First-principles data

Calculations on LaY2Sc3O9 (Cm) (on the lattice of LaY2Lu3O9) with mBJ yield a conduction-band effective mass of 1.99 mₑ.
With HSE, we obtain for Li6PO5I (F-43m) (+2% biaxial strain in the (001) plane) (remark: doubtful) a reciprocal of the direction-averaged inverse hole effective mass of 2.736 mₑ.
Calculations on SrZrSe3 (Pnma) (-1% uniaxial strain along [001]) with r²SCAN yield a unit cell dimension a of 9.090 Å, a b-axis lattice constant of 3.994 Å, a c of 14.43 Å, a ρ of 5.272 g/cm³, an avg. NN distance rNN of 2.750 Å and a minimum first-shell coordination distance d_min of Sr of 3.165 Å.
Calculations on LiRa2ReO6 (Fm-3m) with PET-MAD-S 1.6 (machine-learned potential) (remark: without LO-TO splitting) yield a maximum zone-center phonon frequency (no LO-TO splitting) of 699 cm⁻¹.